Computed values

crystal & case & functional & remark & result \\
\hline
alpha-cristobalite SiO₂ (101) surface carrying 4.9 × 10¹⁴ single silanols/cm² & band of the rock of CH3 bonded to N (mixed with the antisymmetric deformation of CH3 bonded to N; Si-N stretch of N bonded to two C and Si; the highest in wavenumber of 4 such; one mode per cell) at the reacting site after the step O-H* + SiMe2(NMe2)2 → O-SiMe(NMe2)2* + CH4, cell area 1.6 nm² & PBEsol & not checked against measurements; the product may have lower forms; rough, from few k-points & integrated IR absorption intensity per cell, summed over both in-plane polarisations 81 km/mol \\
Si(001)-2×1 with adsorbed H on all spectator sites & band of the Ge-H stretch of GeH bonded to three Si (one mode per cell) at the reacting site after the step H2O(g) → OH* + H* (at the two atoms of one dimer (bare Si and bare Ge)), cell area 2.4 nm² & PBEsol & not checked against measurements; the product may have lower forms; rough, from few k-points & integrated IR absorption intensity per cell, summed over both in-plane polarisations 39 km/mol \\
β-Si3N4(0001) with 6.0 NH2 and 6.0 NH per nm² & band of the C-O stretch of CO bonded to Ru (the higher in wavenumber of 2 such; one mode per cell) at the reacting site after the step Ru(chd)(CO)3 → Ru(chd)(CO)2* + CO (chd = 1,3-cyclohexadiene), 1.5 nm² cell & r2SCAN+rVV10 & not checked against measurements; the product may have lower forms & surface-normal component of the infrared intensity per cell 1.0 km/mol \\
AlN(10-10), with one NH2 on each top Al and one H on each top N & band of the Al-N stretch of NH2 bonded to Al (one mode per cell) at the reacting site after the step N-H* + SiMe3(NMe2) → N-SiMe3* + HNMe2, 0.9 nm² cell & PBEsol & not checked against measurements; the product may have lower forms; rough, from few k-points & integrated IR absorption intensity per cell, summed over both in-plane polarisations 19 km/mol \\
Ru(0001), with a quarter layer of O in hcp hollows (2×2) & band of the symmetric C-H stretch of CH3 bonded to Pt (2 modes per cell) at the reacting site after the step Pt(MeCp)Me3 → Pt(MeCp)Me2* + Me*, 1.0 nm² cell & PBEsol & not checked against measurements; the product may have lower forms & surface-normal component of the infrared intensity per cell 6.5 km/mol \\
amorphous InGaZnO₄ with a surface OH density of 6.9 nm⁻² & band of the O-H stretch of OH bonded to Ga and W (one mode per cell) at the reacting site after the step O-WF5* + H2O → O-WF4(OH)* + HF (earlier: WF6 binds at O-H and loses F as HF), cell area 1.2 nm² & rev-vdW-DF2 & not checked against measurements; one small patch, and a learned potential made the glass; the product may have lower forms & surface-normal component of the infrared intensity per cell 54 km/mol \\
clean Mo(110) surface & band of the bend of CH bonded to two C and Mo (mixed with the in-plane vibration of H bonded to three Mo; the 2nd highest in wavenumber of 3 such; one mode per cell) at the reacting site after the step C5H5* → C5H4* + H* (earlier: Cp is adsorbed alone), cell area 1.1 nm² & rev-vdW-DF2 & not checked against measurements; the product may have lower forms & surface-normal component of the infrared intensity per cell 0.0 km/mol \\
Ge(100)-(2×1) surface made up of H–Ge–Ge–SH dimers with all SH groups on one side of the row & band of the S-H stretch of weakly hydrogen-bonded SH bonded to Ge (mixed with the S-H stretch of SH bonded to Ge; one mode per cell) at the reacting site before the step S-H* + Hf(NMe2)4 → S-Hf(NMe2)3* + HNMe2, cell area 1.3 nm² & r2SCAN+rVV10 & not checked against measurements & surface-normal component of the infrared intensity per cell 0.5 km/mol \\